tetragonal intermetallic HfVAl6 (No. 123) by r2SCAN meta-GGA => computed E_g (with SOC) 0.00 eV